r2SCAN+rVV10 run on 2H-tungsten disulphide, palladium in an interstitial position finished: nearest-neighbour Pd–S distance, charge state 0 = 2.20 Å